Computed values

In5Ga3Se7S (P3m1), at 1.5 GPa
functional: optB88-vdW
theoretical Eg (direct): 0.495 eV